Task: estimate the PBEsol result for the band of the bend of OH bonded to Si (mixed with the Si-O stretch of OH bonded to Si; one mode per cell) at the reacting site after the step O-HfCl3* + H2S → O-HfCl2(SH)* + HCl (earlier: HfCl4 binds at O-H and loses Cl as HCl) on α-cristobalite SiO2(101) slab bearing 4.9 single silanols (≡Si-OH) per square nanometer of surface (slab model with a cell area of 1.6 nm²) (remark: such values missed their lab check in r2SCAN+rVV10; the product may have lower forms).
Answer: harmonic wavenumber 1016 cm^-1